Computed values

α-cristobalite SiO₂(101) at a hydroxyl coverage of 4.9 nm⁻² (one OH per silanol Si), reaction O-SiH2Me* + NH3 → O-SiHMe(NH2)* + H2 (co-reactant's ligand exchange; following O-H* + SiH3Me → O-SiH2Me* + H2; the grafted Si is bonded to one O of the surface), A_cell = 1.63 nm² | RPBE//r²SCAN+rVV10 (remark: not checked against measurements) | reactant E_ad (negative for exothermic adsorption) -0.38 eV | reaction energy from separated reactants to separated products -0.60 eV | ΔE_rxn from separated reactants to products still adsorbed on the surface -0.59 eV | desorption energy E_des of the gaseous product -0.01 eV